Calculated properties

gaseous BCl2(OiPr), name: dichloro(isopropoxy)borane
functional: ωB97M-V//ωB97X-D3(BJ)
remark: the ion is at best metastable
B 2p share of the extra electron's orbital in the relaxed anion: 37 %
B 2s share of the extra electron's orbital in the relaxed anion: 21 %
Cl 3p share of the extra electron's orbital in the relaxed anion: 17 %
O 2p share of the extra electron's orbital in the relaxed anion: 8 %
share of the extra electron's orbital in the relaxed anion that lies outside the free atoms' occupied shells: 15 %
root-mean-square radius of the extra electron's orbital in the relaxed anion: 1.9 Å

gaseous BCl(NEtMe), name: chloro(ethylmethylamido)boron
functional: ωB97M-V//ωB97X-D3(BJ)
B 2p share of the extra electron's orbital in the relaxed anion: 41 %
B 2s share of the extra electron's orbital in the relaxed anion: 37 %
Cl 3p share of the extra electron's orbital in the relaxed anion: 9 %
share of the extra electron's orbital in the relaxed anion that lies outside the free atoms' occupied shells: 7 %
root-mean-square radius of the extra electron's orbital in the relaxed anion: 1.8 Å

gaseous BFBr2, name: dibromofluoroborane
functional: ωB97M-V//ωB97X-D3(BJ)
B 2p share of the extra electron's orbital in the relaxed anion: 34 %
B 2s share of the extra electron's orbital in the relaxed anion: 24 %
Br 4p share of the extra electron's orbital in the relaxed anion: 24 %
F 2p share of the extra electron's orbital in the relaxed anion: 6 %
share of the extra electron's orbital in the relaxed anion that lies outside the free atoms' occupied shells: 12 %
root-mean-square radius of the extra electron's orbital in the relaxed anion: 1.9 Å

gaseous BCl2I, name: dichloroiodoborane
functional: ωB97M-V//ωB97X-D3(BJ)
B 2p share of the extra electron's orbital in the relaxed anion: 38 %
Cl 3p share of the extra electron's orbital in the relaxed anion: 18 %
B 2s share of the extra electron's orbital in the relaxed anion: 18 %
I 5p share of the extra electron's orbital in the relaxed anion: 12 %
share of the extra electron's orbital in the relaxed anion that lies outside the free atoms' occupied shells: 14 %
root-mean-square radius of the extra electron's orbital in the relaxed anion: 2.0 Å